Calculated properties

(001)-oriented LuRu2Si2 surface (space group I4/mmm) by r2SCAN meta-GGA => surface energy 1.65 J/m²
(101)-oriented CuMg2GaSe4 surface (space group I-42m) by r2SCAN meta-GGA => surface energy 0.54 J/m²
CsHgBr3 (space group P3121), (10-10) surface by r2SCAN+rVV10 => surface energy 0.16 J/m²
(111)-oriented Na4GaAl2Si3O12I surface (space group Cc) by r2SCAN meta-GGA (remark: perhaps lowered by a distortion) => surface energy 1.10 J/m²
(103)-oriented chalcopyrite zinc tin phosphide surface by r2SCAN meta-GGA => surface energy 0.91 J/m²
(-321)-oriented α-PbBiVO5 surface by r2SCAN meta-GGA => surface energy 0.33 J/m²
(111)-oriented gamma′-TiCo3 surface by r2SCAN meta-GGA => surface energy 2.42 J/m²
BaPb2Bi2 (space group I4/mmm), (107) surface by r2SCAN+rVV10 => surface energy 0.47 J/m²
(102)-oriented BaLaO surface (space group P4/nmm) by r2SCAN+rVV10 => surface energy 0.52 J/m²
(0001)-oriented Sc9Al3N2 surface (space group P-3m1) by r2SCAN meta-GGA => surface energy 1.30 J/m²
(100)-oriented Pd5GeSb surface (space group P4/mmm) by r2SCAN meta-GGA => surface energy 1.24 J/m²
(110)-oriented Cs2Te3 surface (space group Cmc21) by r2SCAN+rVV10 => surface energy 0.24 J/m²